Q: What does Boltzmann equation in r²SCAN give for Ca5Sn2As6 (Pbam) (temperature: 300)?
A: The average κL at 300 K (BTE, r2SCAN) is 1.27 W/mK, the smallest principal value of the lattice thermal conductivity tensor at 300 K from the Boltzmann transport equation with r²SCAN is 0.85 W/mK, the max-to-min anisotropy ratio of the phonon thermal conductivity at 300 K from r²SCAN BTE calculations is 2.41, the average relative linewidth ⟨Γ/ω⟩ at 300 K from the r2SCAN phonon Boltzmann equation is 2.70 % and the coherence fraction κC/(κP + κC) at 300 K from r2SCAN BTE calculations is 17.00 %.